Simulation summary

Q: What does SevenNet-0 (machine-learned potential) give for B7PSb6 in I-4m2?
A: The volume is 17.4 Å³/atom.

Q: What does MACE-MPA-0 (machine-learned potential) give for VRuTaO6 (vanadium ruthenium tantalum oxide) in P42nm?
A: The volume is 11.2 Å³/atom.

Q: What does PBEsol+D3(BJ) give for ZnAlAsS in R3m (-1.2% biaxial strain in the (0001) plane)?
A: The volume is 20.2 Å³/atom.

Q: What does HSE06 give for Ti3RhCo2 in P4/mmm (remark: doubtful)?
A: The volume is 14.0 Å³/atom.

Task: estimate the r2SCAN result for MgCdRh2Ge (magnesium cadmium rhodium germanide) in Cm.
Answer: volume 17.2 Å³/atom

Q: What does PET-OMat-S (machine-learned potential) give for MoRh2Si in P4/mmm?
A: The volume is 13.8 Å³/atom.

Task: estimate the PET-OMAD-S (machine-learned potential) result for intermetallic IrPt5 in P2/m.
Answer: volume 14.8 Å³/atom

Task: estimate the AM05 result for Ba2STe in R3m.
Answer: volume 37.3 Å³/atom